DFT results

Formula	Symmetry	Method	N(EF) [per eV per atom]
orthorhombic AlRuY	Pnma	DFT (r2SCAN)	0.64
La2Cu2GeSi	P-6m2	DFT (r2SCAN)	0.24
cubic AlZnPtRh	F-43m	DFT (r2SCAN)	0.51
cubic IrRhNb6	Pm-3	DFT (r2SCAN)	0.55